polar orthorhombic (Pca21) HfO₂ with Gd on 6.25% of the cation sites and compensating vacancies on 1.56% of the O sites, (001) film at -2% biaxial strain, one quasi-random Hf30Gd2O63 cell by r2SCAN+rVV10 → average QTAIM atomic charge of Gd 2.19 e, average QTAIM atomic charge of Hf 2.72 e, average QTAIM atomic charge of O -1.36 e
bare NiAl(110), C atom (in CO; bonded to O, and to Ni of the surface) of reacted W(CO)6 (split into C5O5W (on Al and Ni) and CO (on Ni)), coverage 1.08 per nm² by RPBE ΔSCF on r2SCAN+rVV10 geometries (remark: its lab check passed, but had no case like this; other products may be lower) → carbon 1s electron binding energy below the Fermi level after calibration against a single experimental peak 285.95 eV
In-Zn-O in the amorphous phase (In:Zn at. ratio 1:3), In atom (bonded to 6 O; 2.59 Å from the defect) at an O vacancy (charge +2; the missing O was bonded to 3 In and 1 Zn; nearest metals In at 2.0 Å, In at 2.2 Å, In at 2.6 Å, Zn at 2.8 Å and Zn at 2.9 Å) by HSE06 on r2SCAN geometries (remark: such values missed their lab check, which had only other elements; a learned potential made the glass; includes a lasting rearrangement of the glass; the sign means little, as η is near 1) → C_Q(¹¹⁵In) 140 MHz
Ti3Rh5 (Pbam), r2SCAN structure, axes c < a < b by r2SCAN with spin–orbit coupling + Boltzmann transport with a constant relaxation time (remark: the same calculation in r2SCAN missed its lab check on Hall coefficients for a constant mean free path) → normal Hall coefficient at 295 K (low field along a, negative for n-type conduction) 5.54 ×10⁻¹⁰ m³/C, ordinary RH at 295 K (H ∥ b, low-field limit, negative if electron-like) 2.71 ×10⁻¹⁰ m³/C, 295 K low-field ordinary Hall coefficient (B along c, electrons negative, holes positive) 6.14 ×10⁻¹⁰ m³/C, ordinary ⟨RH⟩ (295 K, B → 0, orientation average) 4.79 ×10⁻¹⁰ m³/C
the gas-phase reaction LaCp3 + HF → LaCp2F + CpH by ωB97M-V//PBE0-D3(BJ) (remark: not checked against measurements; the saddle lies below the separated products; the reactants first form a complex; the barrier from the reactants' complex may be much higher) → ΔH‡ (298 K), one step, relative to separated reactants -17.3 kJ mol⁻¹, ΔG‡ (298 K, 1 bar), one step, relative to separated reactants 21 kJ mol⁻¹, ΔG‡ (500 K, 1 bar), one step, relative to separated reactants 48 kJ mol⁻¹, ΔG‡ (700 K, 1 bar), one step, relative to separated reactants 75 kJ mol⁻¹
bare TiN(100) surface, MoCl5 adsorbed on a full inhibitor layer of benzotriazole (bound by benzotriazole → C6H4N3* + ½ H2; 5.0 per nm²), 1.78 nm² cell by optB88-vdW//r2SCAN+rVV10 (remark: not checked against measurements; its electronic state is in doubt; the adsorbed precursor is ionized, so this holds only at about one per cell) → energy change on adsorption of the intact molecule (negative if bound) -1.20 eV
SiBrN(CH₃)₂* → N(CH₃)₂* + SiBr* on the Si-terminated (101̄1) surface of hexagonal MoSi₂ by rev-vdW-DF2 (remark: this method missed its lab check; the saddle has no imaginary mode on a rigid slab; the surface itself rearranges) → activation barrier relative to the adsorbed reactant 0.46 eV
Cu (Fm3̄m, #225), vacancy-mediated Si diffusion, on Cu's site, paired with a vacancy of Cu by r²SCAN (remark: not checked against measurements) → barrier to long-range 3D migration 0.76 eV, peak energy of the highest impurity–vacancy exchange step, measured from the most strongly bound impurity–vacancy pair 0.76 eV, solute–vacancy binding energy (positive = attractive) 0.13 eV
β-phase Si₃N₄(0001) covered by 6.0 OH and 6.0 NH per nm², reaction O-H* + Mo(C6H6)2 → O-Mo(C6H6)(C6H6·H)*, 1.50 nm² cell, gas at 10 Pa by transition-state theory on ωB97M-V//r2SCAN+rVV10 (remark: r2SCAN+rVV10 missed its lab check on sticking probabilities; a lower path may exist; the slab has a lower form) → Arrhenius activation energy referenced to the adsorbed state at 250 °C 1.70 eV, log10 of the first-order rate constant for reaction of the adsorbed species, in s⁻¹, at 250 °C -3.8, base-10 logarithm of the reverse rate coefficient in s⁻¹ at 250 °C 2.3
InGaZnO4 (P2/m), Sn on Ga's site next to a vacancy of Zn, Ga and Zn ordered in rows, charge 0, spin 1/2, about C1 symmetry, nucleus: Zn with 4 O at 1.96 to 2.01 Å, 4.4 Å from the atom with the most spin by PBEsol on HSE06 geometries (remark: this charge is never the stable one; the isotropic part lacks core polarization) → a_iso(⁶⁷Zn) -4.46 MHz, Zn-67 anisotropic HFCC A_dip (A∥ = A_iso + 2A_dip) 1.20 MHz
hydrogen-passivated Si₀.₅Ge₀.₅(100)-2×1 surface with a single H bonded to every dimer atom, etch step (*GeH)(*Si)2SiF + HF(g) → (*GeH)(*Si)SiF2 + *SiH (HF breaking the Si-Si back bond), at the Si that starts bonded to F at 1.62, Si at 2.35, Si at 2.36 and Ge at 2.46 Å, whose 2.36 Å bond breaks, 1.22 nm² cell by HSE06-D3(BJ)//r2SCAN+rVV10 with a ωB97M-V cluster correction (remark: r2SCAN+rVV10 missed its lab check on barriers; one random arrangement of the alloy) → activation energy from the adsorbed state 1.77 eV, relative TS energy (separated reactants = 0) 1.41 eV, Ea,rev 2.39 eV
cleavage of fluorine from surface-bound SiHF, with SiH and F both staying adsorbed, on tetragonal WSi₂(112) terminated by silicon by r2SCAN+rVV10//rev-vdW-DF2 (remark: not checked against measurements; the surface itself rearranges) → surface reaction energy ΔE, each adsorbate in its own cell -0.42 eV
pristine Pt(111), reaction Hf(NMe2)4 → C8H23HfN4* + H* (by C-H scission; Hf(NMe2)4 = tetrakis(dimethylamido)hafnium) at a full inhibitor layer of 3-hexyne (bound by hexyne → C6H9* + ½ H2; 3.0 per nm²), 1.67 nm² cell by r2SCAN+rVV10 → dTS(C–H), reacting atoms 1.81 Å, dTS(H–Pt), reacting atoms 2.98 Å, dTS(C–Pt), reacting atoms 3.43 Å
H-passivated Si(100)-2×1 surface made up of H–Si–Si–H dimers, band of the Si-Si stretch of Si bonded to C, two Cl and Si (mixed with the symmetric Si-Cl stretch of Cl bonded to Si; motion of the slab's own bonds; one mode per cell) at the reacting site after the step Si-H* + Si(nPr)Cl3 → Si-Si(nPr)Cl2* + HCl, 1.2 nm² cell by r2SCAN+rVV10 (remark: the product may have lower forms) → harmonic vibrational frequency 446 cm⁻¹, harmonic wavenumber ν̃ of the deuterated analogue (D instead of H) 429 cm⁻¹
pristine Ru(0001), full inhibitor layer of benzenethiol (bound by PhSH → C6H5* + S* + ½ H2), 1.57 nm² cell, 1.9 molecules per nm² by rev-vdW-DF2//r2SCAN+rVV10 (remark: r2SCAN+rVV10 missed its lab check on layers' densities and losses; the first product reacted further; this form may be reached only by further steps) → average reaction energy per molecule -4.41 eV, reaction energy for returning the most weakly bound molecule to the layer -4.13 eV
α-cristobalite SiO2(101) with 4.9 single silanols per nm², reaction O-GaEt2* + H2O → O-GaEt(OH)* + C2H6 (co-reactant's ligand exchange; following O-H* + GaEt3 → O-GaEt2* + C2H6; the grafted Ga is bonded to one O and one OH of the surface), 1.63 nm² cell by transition-state theory on ωB97M-V//r2SCAN+rVV10 with a CCSD(T) cluster correction (remark: r2SCAN+rVV10 missed its lab check on barriers) → common logarithm of the barrier-crossing frequency per free site, in s⁻¹, from the gas at 1 Torr and 200 °C -3.9, common logarithm of the barrier-crossing frequency per free site, in s⁻¹, from the gas at 1 Torr and 300 °C -3.0, common logarithm of the barrier-crossing frequency per free site, in s⁻¹, from the gas at 1 Torr and 400 °C -2.3, log10 of the rate constant in s⁻¹ from the adsorbed state at 100 °C -5.3, log10 of the rate constant in s⁻¹ from the adsorbed state at 200 °C -1.7, log10 of the rate constant in s⁻¹ from the adsorbed state at 300 °C 0.6
a free-standing (001) film of 2 cation layers cut from polar orthorhombic (Pca21) ZrO2, polar axis c, 1×2 cell, with 1 × (O²⁻ added on the positive face and O²⁻ taken off on the negative face) per 53 Å² cell, faces named by its polarization as cut by LDA on r2SCAN+rVV10 geometries (remark: not checked against measurements; the film left that phase as it relaxed, and what it became depends on the search) → slab energy in excess of the bulk crystal divided by the total area of both surfaces 1.552 J m⁻², relative energy with the bulk monoclinic (P21/c) phase set to zero 1332.9 meV per cation, vacuum-level shift on going from the negatively to the positively polarised face 0.27 eV
gaseous YCl3(NCMe), name: (acetonitrile)trichloroyttrium by ωB97M-V//ωB97X-D3(BJ) → RMS radius of the excess-electron orbital in the relaxed anion 1.8 Å
c-C(CH₃)(O)CHCHCHCH/Rh(111) by r2SCAN+rVV10//rev-vdW-DF2 (remark: the same calculation in rev-vdW-DF2 missed its lab check; the slab's lower magnetic state isn't used) → energy of formation from CH₄(g), H₂O(g) and H₂(g) 5.73 eV
pristine Ni(111) surface, reaction MoO2Cl2 → MoO2Cl* + Cl* (dissociative adsorption), 0.83 nm² cell by r2SCAN+rVV10 (remark: not checked against measurements; a more strongly bound state lies off this path) → adsorption energy of the reactant before it reacts (negative values mean binding) -2.29 eV
gaseous Ga(NEt2)⁺, doublet, cation of: (diethylamido)gallium by ωB97X-D3(BJ) → zero-point vibrational energy (ZPVE) 3.721 eV
O vacancy in the vicinity of the a-InGaZnO₄/a-SiO₂ interface, 1.2 Å into the amorphous InGaZnO4 from interface 2 by HSE06 (remark: one site in one model; one charge is only metastable; the glass itself may hold the carrier; an unsure charge correction; this method missed its lab check) → (0/-1) charge transition level above the a-InGaZnO₄ VBM 3.51 eV, (0/-2) charge transition level above the a-InGaZnO₄ VBM 3.05 eV
OH/4H-SiC(0001) (1 OH per surface Si site), etch step (*C)3Si(OH) + H2O(g) + H2O(g) → (*C)2Si(OH)2 + *CH + H2O(g) (H2O breaking the Si-C back bond, with a second H2O as the proton's relay), 0.98 nm² cell by r2SCAN+rVV10 (remark: this method missed its lab check on barriers; a higher saddle may lie on the way; on the hexagonally stacked one of this polytype's two terraces; the saddle covers only a later part of the step) → activation energy from the adsorbed state 4.71 eV, relative TS energy (separated reactants = 0) 3.62 eV
In-Ga-Zn oxide (amorphous, 2:3:1 metal atomic ratio), In atom (with a share of the trapped electrons; neighbours O at 2.14, 2.18, 2.26 and 2.56 Å; nearest metal Ga at 2.63 Å; 1.39 Å from the defect) at an O vacancy (charge 0; the missing O was bonded to 1 In and 2 Ga; nearest metals In at 1.4 Å, Ga at 2.0 Å, Ga at 2.5 Å, Zn at 3.5 Å and Ga at 3.5 Å) by HSE06 on r2SCAN geometries (remark: such values missed their lab check, which had only other elements; a learned potential made the glass) → C_Q(¹¹⁵In) 355 MHz, electric field gradient asymmetry parameter 0.65